DFT results

| Formula | Symmetry | Theory | ρ(300 K) [uOhm cm] |
|---|---|---|---|
| ScNbB4 | Immm | r2SCAN | 8.0 |